Calculated properties

Calculations on gaseous Ir(C2H4) (name: (ethylene)iridium) with binary-encounter-Bethe (BEB) theory on Hartree-Fock orbitals with an ωB97M-V threshold (remark: not checked against measurements; Hartree-Fock's electronic state may differ from DFT's) yield a peak total electron-impact ionization cross section of 12.0 Å² and an electron energy at the peak of the ionization cross section of 70 eV.
With binary-encounter-Bethe (BEB) theory on Hartree-Fock orbitals with an ωB97M-V threshold, we obtain for gaseous cyclopentanone a peak total electron-impact ionization cross section of 12.6 Å².
With binary-encounter-Bethe (BEB) theory on Hartree-Fock orbitals with an ωB97M-V threshold, we obtain for gaseous SeEtF (name: ethylfluoroselenium) (remark: not checked against measurements) a peak total electron-impact ionization cross section of 9.97 Å² and an electron energy at the peak of the ionization cross section of 77 eV.
Calculations on gaseous AsO2F (name: fluorodioxoarsenic) with binary-encounter-Bethe (BEB) theory on Hartree-Fock orbitals with an ωB97M-V threshold (remark: not checked against measurements) yield a peak total electron-impact ionization cross section of 5.99 Å² and an electron energy at the peak of the ionization cross section of 102 eV.
Calculations on gaseous CF2ICF2I (name: tetrafluoro-1,2-diiodoethane) with binary-encounter-Bethe (BEB) theory on Hartree-Fock orbitals with an ωB97M-V threshold (remark: not checked against measurements) yield a peak total electron-impact ionization cross section of 15.2 Å² and an electron energy at the peak of the ionization cross section of 80 eV.
Calculations on gaseous GaH2(AsH3) (name: (arsine)dihydridogallium) with binary-encounter-Bethe (BEB) theory on Hartree-Fock orbitals with an ωB97M-V threshold (remark: not checked against measurements) yield a peak total electron-impact ionization cross section of 9.38 Å² and an electron energy at the peak of the ionization cross section of 60 eV.
With binary-encounter-Bethe (BEB) theory on Hartree-Fock orbitals with an ωB97M-V threshold, we obtain for gaseous HfH3(SH) (name: trihydrido(sulfanyl)hafnium) (remark: not checked against measurements; Hartree-Fock's electronic state may differ from DFT's) a peak total electron-impact ionization cross section of 9.58 Å² and an electron energy at the peak of the ionization cross section of 62 eV.
With binary-encounter-Bethe (BEB) theory on Hartree-Fock orbitals with an ωB97M-V threshold, we obtain for gaseous NiH(acac) (name: (acetylacetonato)hydridonickel) (remark: not checked against measurements; its ionization threshold is unsure; Hartree-Fock's electronic state may differ from DFT's) a peak total electron-impact ionization cross section of 16.0 Å² and an electron energy at the peak of the ionization cross section of 88 eV.